[PET-OMat-S (machine-learned potential)] AsSU [P4/nmm]: bulk modulus K = 91 GPa [expt.: bulk modulus 105 GPa]
[r2SCAN] InPd2Y2 [P4/mbm]: bulk modulus K = 92 GPa
[MACE-MPA-0 (machine-learned potential)] HfNbScTi5 [Amm2]: bulk modulus K = 114 GPa
[PBEsol] NbNi2 [Fd-3m]: bulk modulus K = 233 GPa
[SevenNet-0 (machine-learned potential)] La4GeAsSe2 [Imma], Imma order with 62% unlike pairs: bulk modulus K = 64 GPa
[r2SCAN] Ga2In2NSb3 [R-3m]: bulk modulus K = 71 GPa
[PET-OMat-S (machine-learned potential)] BaHg2 [Imma]: bulk modulus K = 19 GPa
[r2SCAN] barium manganese tungstate (Ba2MnWO6) [C2/m], lattice fixed to that of Sr2MnWO6: bulk modulus K = 190 GPa
[r2SCAN] Hg2La3Sn4 [C2/m]: bulk modulus K = 57 GPa
[MACE-MPA-0 (machine-learned potential)] CuMn2Pd5 [I4/mmm]: bulk modulus K = 141 GPa
[PET-OMat-S (machine-learned potential)] Co4P3Sr [P4/mmm]: bulk modulus K = 108 GPa
[SevenNet-0 (machine-learned potential)] Co3Fe6Ni2Pd [P4/mmm]: bulk modulus K = 120 GPa